Computed values

Q: What does TASK give for ScInS2 (11-20) (R-3m) (7.4 Å film)?
A: The E_vac − E_VBM is 4.81 eV.